Calculated properties

trigonal Mg2O3V [P-3m1, #164], O 1s, reference: IrO2, in space group 136 | r²SCAN | binding energy relative to the valence band maximum: 531.75 eV | core-level shift: 1.75 eV | ΔBE (initial-state contribution): -0.22 eV | core-level shift due to final-state effects: 1.97 eV
stannite copper cadmium tin sulphide, Cd 3d5/2 | HSE06 | binding energy relative to the valence band maximum: 402.37 eV
ZnTe (zinc telluride), Te 3d, reference: NiTe2, in space group 164 | r²SCAN | binding energy relative to the valence band maximum: 572.35 eV | core-level shift: -0.27 eV | ΔBE (initial-state contribution): -1.28 eV | core-level shift due to final-state effects: 1.01 eV
monoclinic Gd2MoO6, Mo 3d, reference: molybdenum, in space group 229 | r²SCAN | binding energy relative to the valence band maximum: 230.80 eV | core-level shift: 2.90 eV | ΔBE (initial-state contribution): 1.31 eV | core-level shift due to final-state effects: 1.59 eV
orthorhombic Ca2Ga2O5 [Ima2, #46], Ca 2p3/2 | HSE06 | binding energy relative to the valence band maximum: 343.26 eV
trigonal IrLaNiO6 [P312, #149], Ni 2p3/2 | HSE06 | binding energy relative to the valence band maximum: 851.80 eV
orthorhombic BGaO4Sr [Pccn, #56], O 1s, reference: IrO2, in space group 136 | r²SCAN | binding energy relative to the valence band maximum: 528.84 eV | core-level shift: -1.16 eV | ΔBE (initial-state contribution): -3.73 eV | core-level shift due to final-state effects: 2.57 eV
cubic CuSc5Se8 [F-43m, #216], Cu 2p, reference: copper, in space group 225 | r²SCAN | binding energy relative to the valence band maximum: 931.57 eV | core-level shift: -1.13 eV | ΔBE (initial-state contribution): -2.21 eV | core-level shift due to final-state effects: 1.08 eV
SnTa2O6 [C2/c], Ta 4f core level, reference: tantalum, in space group 229 | r²SCAN | binding energy relative to the valence band maximum: 24.74 eV | core-level shift: 3.14 eV | ΔBE (initial-state contribution): 1.53 eV | core-level shift due to final-state effects: 1.60 eV
BaMn2(P2O7)2 [P-1], O 1s core level | r2SCAN+U | binding energy relative to the valence band maximum: 529.87 eV
tetragonal Ba4O12TiZr3 [I4mm, #107], O 1s, reference: IrO2, in space group 136 | r²SCAN | binding energy relative to the valence band maximum: 527.62 eV | core-level shift: -2.38 eV | ΔBE (initial-state contribution): -3.72 eV | core-level shift due to final-state effects: 1.34 eV
Zn2Mo3O8 [P63mc], O 1s core level, reference: IrO2, in space group 136 | r²SCAN | binding energy relative to the valence band maximum: 529.48 eV | core-level shift: -0.52 eV | ΔBE (initial-state contribution): -1.51 eV | core-level shift due to final-state effects: 0.99 eV
orthorhombic SrO2 (strontium dioxide) [Pnma, #62], O 1s, reference: IrO2, in space group 136 | r²SCAN | binding energy relative to the valence band maximum: 530.72 eV | core-level shift: 0.72 eV | ΔBE (initial-state contribution): -1.48 eV | core-level shift due to final-state effects: 2.20 eV
Ag2SiS3 [P21/c], Si 2p3/2 core level | HSE06 | binding energy relative to the valence band maximum: 100.27 eV
delafossite copper(I) gallium oxide, Cu 2p3/2 | HSE06 | binding energy relative to the valence band maximum: 929.49 eV
orthorhombic Ag3PS4 (silver orthothiophosphate) [Pmn21, #31], P 2p, reference: CoP, in space group 62 | r²SCAN | binding energy relative to the valence band maximum: 131.41 eV | core-level shift: 1.91 eV | ΔBE (initial-state contribution): 1.05 eV | core-level shift due to final-state effects: 0.86 eV
La3YO6 [Ia-3], O 1s core level, reference: IrO2, in space group 136 | r²SCAN | binding energy relative to the valence band maximum: 527.40 eV | core-level shift: -2.60 eV | ΔBE (initial-state contribution): -3.98 eV | core-level shift due to final-state effects: 1.38 eV
hexagonal GaInO7Zn4 [P63/mmc, #194], O 1s, reference: IrO2, in space group 136 | r²SCAN | binding energy relative to the valence band maximum: 528.85 eV | core-level shift: -1.15 eV | ΔBE (initial-state contribution): -2.66 eV | core-level shift due to final-state effects: 1.51 eV
Li7TaO6 [R3], Li 1s core level, reference: lithium, in space group 229 | r²SCAN | binding energy relative to the valence band maximum: 52.59 eV | core-level shift: -2.11 eV | ΔBE (initial-state contribution): -4.38 eV | core-level shift due to final-state effects: 2.26 eV
cubic ordered InAs0.25P0.75 [P-43m, #215], In 3d5/2 | HSE06 | binding energy relative to the valence band maximum: 441.17 eV
γ-YPS, O 1s, reference: IrO2, in space group 136 | r²SCAN | binding energy relative to the valence band maximum: 528.59 eV | core-level shift: -1.41 eV | ΔBE (initial-state contribution): -3.97 eV | core-level shift due to final-state effects: 2.55 eV
orthorhombic SrZnO2 (strontium zincate) [Pnma, #62], Zn 2p, reference: zinc, in space group 194 | r²SCAN | binding energy relative to the valence band maximum: 1020.00 eV | core-level shift: -1.80 eV | ΔBE (initial-state contribution): -3.68 eV | core-level shift due to final-state effects: 1.88 eV
SnWO4 [Pnna], W 4f7/2 core level | HSE06 | binding energy relative to the valence band maximum: 33.83 eV
stannite-type Cu2SiTe4Zn, Zn 2p3/2 | HSE06 | binding energy relative to the valence band maximum: 1019.22 eV
orthorhombic AgCs2NbSe4 [Fddd, #70], Cs 3d5/2 | HSE06 | binding energy relative to the valence band maximum: 719.78 eV
rhombohedral tetraboron carbide [R-3m, #166], C 1s, reference: graphite, in space group 194 | r²SCAN | binding energy relative to the valence band maximum: 283.87 eV | core-level shift: -0.53 eV | ΔBE (initial-state contribution): -0.43 eV | core-level shift due to final-state effects: -0.10 eV
monoclinic Ba2O9P2V [C2/c, #15], P 2p, reference: CoP, in space group 62 | r²SCAN | binding energy relative to the valence band maximum: 132.37 eV | core-level shift: 2.87 eV | ΔBE (initial-state contribution): 0.23 eV | core-level shift due to final-state effects: 2.64 eV
Cd4Te3Se [P-43m], Cd 3d core level, reference: cadmium, in space group 194 | r²SCAN | binding energy relative to the valence band maximum: 404.56 eV | core-level shift: -0.64 eV | ΔBE (initial-state contribution): -1.48 eV | core-level shift due to final-state effects: 0.85 eV
Sc4C3 [I-43d], C 1s core level, reference: graphite, in space group 194 | r²SCAN | binding energy relative to the valence band maximum: 281.50 eV | core-level shift: -2.90 eV | ΔBE (initial-state contribution): -1.71 eV | core-level shift due to final-state effects: -1.19 eV
rhombohedral lanthanum aluminium oxide [R-3c, #167], O 1s, reference: IrO2, in space group 136 | r²SCAN | binding energy relative to the valence band maximum: 528.05 eV | core-level shift: -1.95 eV | ΔBE (initial-state contribution): -3.80 eV | core-level shift due to final-state effects: 1.85 eV
wurtzite gallium monophosphide [P63mc, #186], P 2p, reference: CoP, in space group 62 | r²SCAN | binding energy relative to the valence band maximum: 128.09 eV | core-level shift: -1.41 eV | ΔBE (initial-state contribution): -1.93 eV | core-level shift due to final-state effects: 0.51 eV
monoclinic Ca2CrNbO6 [P21/c, #14], Nb 3d5/2 | r2SCAN+U | binding energy relative to the valence band maximum: 205.54 eV